First-principles data

compound; space group; method; zz component of the Ba electric-field-gradient tensor in its principal axis system [×10²¹ V/m²]; (V_xx − V_yy)/V_zz at the Ba site; modulus of the barium nuclear quadrupole coupling e²Qq/h [MHz]; highest-frequency Ba NQR line [MHz]; zz component of the Sc electric-field-gradient tensor in its principal axis system [×10²¹ V/m²]; zz component of the Nb electric-field-gradient tensor in its principal axis system [×10²¹ V/m²]
Ba₄Nb₃O₁₂Sc; Im3̄m; r2SCAN; -0.94; 0.00; 5.35; 2.67; 0.00; -8.01